Computed values

The (001) surface of rock-salt RbF (Fm-3m) (11.2 Å film) was studied in DFT (PBEsol), where its conduction band minimum below the vacuum level equals 0.74 eV.
Within PBE+D3(BJ), a 2D sheet of ordered GaTe0.5Se0.5 (remark: doubtful) is found to have a conduction band minimum below the vacuum level of 4.09 eV.
Within HSE06 hybrid DFT, the (100) surface of Al3PAs2 (I-4m2) (9.9 Å film) is found to have a conduction band minimum below the vacuum level of 4.46 eV.
Within revPBE, the (11-20) surface of In2PAs (P3m1) (6.3 Å film) is found to have a conduction band minimum below the vacuum level of 3.97 eV.
The (100) facet of rutile germanium dioxide (#136) (slab thickness = 4.5 Å) was studied in HSE06 hybrid DFT, where its conduction band minimum below the vacuum level equals 5.79 eV.
Within DFT (PBEsol), the (11-20) facet of Cu2InScO4 (#164) (slab thickness = 4.9 Å) is found to have a conduction band minimum below the vacuum level of 3.86 eV.
Within DFT-LDA, the (110) facet of elpasolite Cs2KScCl6 (slab thickness = 11.7 Å) is found to have a conduction band minimum below the vacuum level of 3.20 eV.
A sheet of As2Te3 (C2/m) (3 layers) was studied in PBE+D3(BJ), where its conduction band minimum below the vacuum level equals 4.20 eV.
The (110) surface of AlSb (F-43m) (13.1 Å film) was studied in DFT-LDA, where its conduction band minimum below the vacuum level equals 4.43 eV. Experiment gives the (110) surface of AlSb (F-43m) an electron affinity of 3.65 eV (single crystal, (110) face, photoelectric threshold minus gap).
The (100) facet of ordered Si1.5Ge0.5C (#5) (slab thickness = 9.9 Å) was studied in DFT (PBEsol), where its conduction band minimum below the vacuum level equals 4.73 eV.
Within DFT (PBEsol), the (010) facet of LaYO3 (lanthanum yttrium oxide) (#11) (slab thickness = 5.6 Å) is found to have a conduction band minimum below the vacuum level of 1.32 eV.
Within PBE+D3, the (010) surface of Zn3S2Se (Cc) (17.2 Å film) is found to have a conduction band minimum below the vacuum level of 3.55 eV.
Within PBE0@PBE, the (11-20) facet of wurtzite tin carbide (#186) (hydrogen-terminated film, 5.3 Å thick) is found to have a conduction band minimum below the vacuum level of 1.28 eV.
The (010) facet of ordered Ge0.5Si0.5O2 (#65) (slab thickness = 6.1 Å) was studied in DFT-LDA, where its conduction band minimum below the vacuum level equals 5.63 eV.
Within PBE+D3(BJ), a sheet of MoSTe (P-3m1) (3 layers) (remark: doubtful) is found to have a conduction band minimum below the vacuum level of 3.54 eV.
Within PBE0@PBE, the (001) facet of YNbO4 (yttrium niobate) (#13) (slab thickness = 7.9 Å) is found to have a conduction band minimum below the vacuum level of 2.45 eV.
Within r2SCAN meta-GGA, the (110) facet of B1 rubidium hydride (slab thickness = 12.6 Å) is found to have a conduction band minimum below the vacuum level of 0.46 eV.
The (001) facet of GeSi2 (#12) (hydrogen-terminated film, 13.5 Å thick) was studied in DFT-LDA, where its conduction band minimum below the vacuum level equals 3.55 eV.
A 2D sheet of r-boron nitride (#160) (4-layer slab) was studied in r2SCAN meta-GGA (remark: doubtful), where its conduction band minimum below the vacuum level equals 1.09 eV. Experimentally, BN (cubic, F-43m) has an electron affinity of -0.3 eV.
Within DFT (PBEsol), the (010) surface of Li2TaNbO6 (Amm2) (9.8 Å film) is found to have a conduction band minimum below the vacuum level of 4.50 eV.
The (110) facet of tetragonal silver gallium sulfide (slab thickness = 4.0 Å) was studied in DFT-LDA, where its conduction band minimum below the vacuum level equals 4.05 eV.
Within PBE+D4, a 2D sheet of ordered GaSe0.5S0.5 is found to have a conduction band minimum below the vacuum level of 3.99 eV.
Within DFT (PBEsol), the (110) facet of Ca3CdO4 (#123) (slab thickness = 11.9 Å) is found to have a conduction band minimum below the vacuum level of 2.30 eV.
The (11-20) surface of InAl2P3 (P3m1) (4.0 Å film) was studied in PBE0@PBE, where its conduction band minimum below the vacuum level equals 3.05 eV.